formula; case; theory; remark; Zn 2p core-level shift (CLS) from the mean Zn binding energy in the pristine film [eV]
low-density a-InGaZnO₄ (ρ = 5.24 g/cm³); "Zn atom (neighbours O at 1.90, 1.98, 1.99 and 2.20 Å; nearest metal Zn at 3.06 Å; 2.6 Å from the defect) at interstitial H (charge +1; as a hydroxyl; nearest metals Zn at 2.6 Å, In at 2.6 Å, In at 2.7 Å, Zn at 2.9 Å and Zn at 3.1 Å)"; HSE06 ΔSCF on r²SCAN geometries; "not checked against measurements; a learned potential made the glass; without the cell's charged background, about 0.2 eV higher per unit of positive charge"; 0.32